Simulation summary

Ba2TiSnO6 (Fm-3m) was studied in AM05 (remark: doubtful: the cell and its end members may not have kept one structure), where its E_mix (ref. BaSnO3 and BaTiO3, both Pm-3m) equals -14.73 meV/atom.